Computed values

[RPBE ΔSCF on r2SCAN+rVV10 geometries] pristine Mo(110), N atom (bonded to C and N, and to Mo of the surface) of intact adsorbed 1,2,4-triazole, surface coverage 0.89 nm⁻² (remark: not checked against measurements): core-level N 1s binding-energy shift (relative to N bonded to C and N in gaseous triazole, after adding the adsorbate-free surface's work function) = -2.54 eV
[PBE0-D3(BJ)] the gas-phase reaction Cu(Me-amd)2 → Cu(Me-amd) + Me-amd, Me-amd: N,N'-dimethylacetamidinato (remark: not checked against measurements): bond-breaking enthalpy at 298 K = 278.9 kJ mol⁻¹, ΔS of reaction at T = 298 K and p = 1 bar = 170 J/(mol K)
[r2SCAN ΔSCF on r2SCAN+rVV10 geometries] gaseous tricarbonyl(methylcyclopentadienyl)manganese (Mn(MeCp)(CO)3), C atom (bonded to 3 C and Mn), isolated molecule (remark: its lab check passed, but lacked some of these elements): C 1s BE (vs. E_vac, one-point calibration to experiment) = 291.28 eV, C 1s BE shift from C with 4 bonded H neighbors in CH4 vapor = 0.44 eV, initial-state component of the C 1s binding energy shift with respect to C coordinated by 4 H atoms in gaseous CH4 = 2.09 eV, C 1s core-level shift minus its initial-state part, relative to C bonded to 4 H in gas-phase CH4 = -1.65 eV
[RPBE//rev-vdW-DF2] CO2_ad → CO_ad + O_ad on δ-Ni2Si (100) (Ni-terminated, axes b < a < c) (remark: not checked against measurements): reaction energy at infinite separation of the adsorbed species = -0.97 eV
[r2SCAN+rVV10] one Pd atom on free-standing monolayer h-BN with a four-atom hole (one N and its three neighbours) whose 6 rim atoms each carry one H, at the transition state for passing through: distance of the atom from the monolayer mid-plane = 0.00 Å, Pd Bader charge = 0.02 e, Hirshfeld moment on Pd = 0.00 μB, total spin magnetic moment = 0 μB, shortest Pd-H distance = 2.00 Å, shortest Pd-N distance = 2.53 Å
[r2SCAN+rVV10//rev-vdW-DF2] decomposition of surface-bound HCOOH to surface-bound HCOO and hydrogen adatom on Co(0001) (remark: not checked against measurements): reaction energy at infinite separation of the adsorbed species = -0.94 eV
[HSE06 + one-dimensional multiphonon theory] α-GaN, Ga_N, spin-polarized, total moment 0 μB at charge state +4 and 1 μB at charge state +3 (remark: one charge is never the lowest (negative U); from an extrapolated curve; other routes probably dominate; such values missed their lab check badly, and real capture can be far faster): electron trapping cross-section at 300 K, direct multiphonon mechanism, trap charge +4 before capture = 5.8e-21 cm², electron trapping cross-section at 150 K, direct multiphonon mechanism, trap charge +4 before capture = 6.7e-22 cm², electron trapping cross-section at 450 K, direct multiphonon mechanism, trap charge +4 before capture = 5.3e-20 cm², electron capture coefficient Cn at 300 K by direct multiphonon capture, initial charge state +4 = 1.5e-13 cm³/s, Ea of the electron capture cross section around 300 K, defect initially in charge state +4 = 0.12 eV
[scalar-relativistic MP2] neutral P atom interacting with a neutral Ba atom in vacuum, lowest state found, head-on (180° c.m. scattering), c.m. energies (remark: not checked against measurements; less sure, as one determinant describes the pair poorly): distance of closest approach at 10 eV = 1.692 Å
[r2SCAN+rVV10//rev-vdW-DF2] reaction 5/2 [Al(N(CH3)2)3]2(g) + TiI4(g) → TiAl(s) + 4 Al(N(CH3)2)2I(g) + 7/2 HN(CH3)2(g) + 7/2 CH3NCH2(g) (remark: this method missed its lab check, putting depositions too far uphill): reaction energy without zero-point or thermal corrections = 11.11 eV, reaction Gibbs energy at 200 °C with all gaseous species at partial pressures of 1 bar = 4.09 eV, reaction Gibbs energy at 300 °C with all gaseous species at partial pressures of 1 bar = 2.73 eV, reaction Gibbs energy at 400 °C with all gaseous species at partial pressures of 1 bar = 1.38 eV
[r2SCAN ΔSCF] amorphous In-Ga-Zn oxide (In:Ga:Zn = 1:1:2), Ga atom (neighbours O at 1.77, 1.83, 1.86 and 2.06 Å; nearest metal Ga at 2.74 Å; 3.21 Å from the defect) at an O vacancy (charge +2; the missing O was bonded to 2 Ga and 1 Zn; nearest metals Zn at 1.9 Å, Ga at 2.2 Å, Zn at 2.5 Å, Zn at 2.6 Å and Ga at 2.9 Å) (remark: not checked against measurements; a learned potential made the glass; includes a lasting rearrangement of the glass; without the cell's charged background, about 0.2 eV higher per unit of positive charge): XPS chemical shift ΔEb of the Ga 2p level relative to its mean in the defect-free film = 0.26 eV
[r2SCAN ΔSCF] amorphous indium gallium zinc oxide with an atomic ratio of In:Ga:Zn = 3:1:2, Ga atom (neighbours O at 1.83, 1.83, 1.88 and 1.90 Å; nearest metal In at 3.01 Å), quenched structure 7, no defects (remark: not checked against measurements; a learned potential made the glass): XPS chemical shift ΔEb of the Ga 2p level relative to its mean in the defect-free film = 0.03 eV
[r²SCAN] amorphous In-Ga-O with In:Ga = 3:1, In atom (bonded to 6 O; 3.87 Å from the defect) at interstitial H (charge -1; as H on metal; nearest metals In at 1.8 Å, In at 1.9 Å, Ga at 3.1 Å, In at 3.2 Å and In at 3.4 Å) (remark: such values missed their lab check, which had only other elements; a learned potential made the glass; usually not the lowest form at this charge; includes a lasting rearrangement of the glass): C_Q(¹¹⁵In) = -97 MHz, asymmetry ηQ of the quadrupole coupling tensor = 0.07
[HSE06] monoclinic HfO2, Cr_Hf, charge -1, spin 3/2, about C1 symmetry, nucleus: Hf with 7 O at 2.04 to 2.24 Å, 3.09 Å from the atom with the most spin (remark: hardly checked against measurements for such a metal; the isotropic part lacks core polarization): ¹⁷⁷Hf Fermi contact hyperfine interaction = 6.33 MHz, dipolar ¹⁷⁷Hf hyperfine coupling constant T (A∥ = a_iso + 2T) = 0.26 MHz
[PBE0-D3(BJ)//ωB97X-D3(BJ)] gas-phase DEA pathway of W(CO)4(NH3) with W(CO)4⁻ as the ionic fragment and NH3 as the neutral fragment (remark: not checked against measurements): reaction threshold energy from thermochemistry at 0 K = -0.49 eV
[HISS] an O vacancy with added N near the interface of amorphous HfO2 on amorphous In2O3, 2.4 Å into the amorphous In2O3 from interface 1 (remark: one site in one model; a lower structure may be missing; includes a wider rearrangement of the stack; not checked against measurements): nitrogen binding energy (positive when bound, relative to the free atom) for a charge-conserving reaction at q = +2 = 1.63 eV, nitrogen binding energy (positive when bound, relative to the free atom) for EF at the top of the valence band of amorphous In2O3 = 6.29 eV, Eb(N) at EF = midgap of a-In2O3 (vs. free N atom, Eb > 0 means bound) = 3.33 eV, E_bind of N (isolated-atom reference, positive = stable against loss of the atom), EF at the amorphous In2O3 CBM = 2.51 eV
[HSE06-D3(BJ)//r2SCAN+rVV10 with a CCSD(T) cluster correction] α-cristobalite SiO2(101) with 4.9 F per nm², etch step (*O)2SiF2 + CF2(g) → (*O)SiF2-CF2-*O (CF2 inserting into the Si-O back bond; once the site has reacted with 1 HF), 1.63 nm² cell (remark: not checked against measurements): binding energy of the reactant to the surface (negative if bound) = -0.18 eV, product energy relative to the separated reactants = -0.44 eV
[r²SCAN] TiSi2 (space group Fddd), interstitial N, most stable site, N next to 2 Si and 1 Ti, N taken from N2 gas (remark: not checked against measurements): solution energy without ZPE correction = 0.57 eV, heat of solution with zero-point correction = 0.60 eV
[r2SCAN with HSE06 band edges] ordered Hf0.5Zr0.5O2 (space group Cmmm), Mg_Zr, chemical potentials referenced to the elemental phases (remark: not checked against measurements): formation energy (EF = Eg/2) = 3.97 eV, equilibrium charge state for a mid-gap Fermi level = -2 e
[r2SCAN (VASP)] InP (space group F-43m), As on In's site at the intrinsic stacking fault on (111), net charge 0 e: relaxation volume at a bulk-like site far from the fault plane = -0.4 Å³
[transition-state theory on ωB97M(2)//PBE0-D3(BJ)] gas-phase reaction Ge(OEt)4 + H2S → Ge(OEt)3(SH) + EtOH (remark: not checked against measurements; the barrier from the reactants' complex may be much higher): log10 of the reaction frequency per molecule (s⁻¹) in 100 Pa of co-reactant at 200 °C = -6.9, log10 of the reaction frequency per molecule (s⁻¹) in 100 Pa of co-reactant at 300 °C = -5.3, log10 of the reaction frequency per molecule (s⁻¹) in 100 Pa of co-reactant at 400 °C = -4.2
[r2SCAN on r2SCAN+rVV10 geometries] a free-standing (010) film of 6 cation layers cut from polar orthorhombic (Pca21) ZrO2, polar axis c, with 2 NH3 taken up on each face per 27 Å² cell (remark: not checked against measurements; sensitive to the arrangement of H): magnitude of the vacuum-level offset between the two faces = 0.00 eV
[r2SCAN+rVV10//rev-vdW-DF2] NiSi(111) slab (space group Pnma), outer planes as cut: Ni/Si/Ni/Si at depths of 0.0/0.7/1.0/1.1 Å, axes: 5.2 × 3.4 × 5.6 Å (remark: not checked against measurements): E_vac − EF = 4.79 eV; vs lab value: NiSi (Pnma): work function = 4.7 eV
[r2SCAN+rVV10] shorted FeCAP made of (001)-oriented Pca21 Hf0.5Zr0.5O2 and Mo(110) electrodes, 8 cation planes thick, ordered alloy, bcc Mo strained to fit the film, abrupt single-domain model, polarization counted from cubic fluorite, with 1/2 F added for each outermost cation at its top interface, polarized toward the top interface, at the interface that the polarization points away from (remark: not checked against measurements): film–electrode spacing, measured from the outermost cations to the first electrode plane = 2.79 Å, out-of-plane buckling of the electrode's atomic layer adjacent to the film = 0.27 Å, Bader charge per unit area of the electrode half nearer the interface = 3.11 e/nm², ⟨q_Bader⟩ of the film's outermost O atoms = -1.24 e, Δz_max of the film's O beyond its outermost cations = 1.48 Å
[ωB97X-D3(BJ)] gaseous ZrCl4(NCMe)⁻, doublet, in loosely held pieces, anion of: (acetonitrile)tetrachlorozirconium: Hirshfeld atomic charge of Zr = 0.36 e, Hirshfeld net atomic charge on each chlorine = -0.32 e, Hirshfeld spin population on the Zr atom = 0.83, Hirshfeld spin population on each Cl atom = 0.04
[PBE0-D3(BJ)//ωB97X-D3(BJ)] gas-phase reaction MoCl5 + Si(OH)(OSiH3)3 → Mo(OSi(OSiH3)3)Cl4 + HCl, second reactant: a molecular model of a lone silanol; surface modeled: silica (remark: not checked against measurements): doublet TS enthalpy relative to isolated reactants (T = 298 K) = -9.6 kJ mol⁻¹
[r2SCAN-D4//ωB97X-D3(BJ)] the gas-phase dissociative ionization e⁻ + C2H3Cl → CHCl⁺ + CH2 + 2 e⁻, parent molecule: chloroethylene: reaction threshold energy from thermochemistry at 0 K = 15.80 eV
[r2SCAN+rVV10 on rev-vdW-DF2 geometries] pristine W(110), ordered monolayer of the phosphonic acid C11H25O4P (R-PO(OH)2 → RPO3H* + ½ H2, R = 11-hydroxyundecyl) (remark: this kind of calculation missed its lab check): coverage Γ of lowest E per molecule (tested at 3.54, 4.04 and 4.72) = 4.72 molecules/nm²
[r2SCAN+rVV10] single Ag atom adsorbed on Ru(0001) (remark: this method missed its lab check on metal adatoms; the program warned about an electronic state): atomic adsorption energy with respect to the isolated atom (negative means binding) = -3.012 eV
[transition-state theory on RPBE with PBEsol's prefactor] a single Ru adatom on two layers of pseudomorphic Ni on Cu(111) (remark: not checked against measurements; the added element's arrangement is assumed; only a scale, as the barrier is under 3 kT): k_hop per path along the easiest direction (T = 250 °C) = 3e+11 s⁻¹, k_hop per path along the easiest direction (T = 400 °C) = 4.9e+11 s⁻¹
[scalar-relativistic LDA] neutral Se atom interacting with a neutral Ta atom in vacuum, lowest-energy state found, with respect to the isolated atoms (remark: not checked against measurements; lacks spin-orbit coupling, which matters here): E_int at R = 1.6 Å = 7.366 eV, E_int at R = 1.8 Å = -1.935 eV, E_int at R = 2 Å = -5.489 eV
[scalar-relativistic CCSD(T)] an isolated pair of neutral Zr and Pt atoms, lowest electronic state found, head-on collision, by centre-of-mass energy (remark: not checked against measurements): distance of closest approach at 300 eV = 0.955 Å
[HSE06] NiP (space group Pbca), r2SCAN-relaxed structure, a < c < b: resistivity–mean free path product for transport along a, constant-λ approximation = 33.2 ×10⁻¹⁶ Ω m², ρ₀λ product along b (constant mean free path approximation) = 26.9 ×10⁻¹⁶ Ω m², ρλ along the c axis at constant λ = 39.3 ×10⁻¹⁶ Ω m², ratio λ/⟨σ⟩ of mean free path to direction-averaged conductivity (constant λ) = 32.3 ×10⁻¹⁶ Ω m²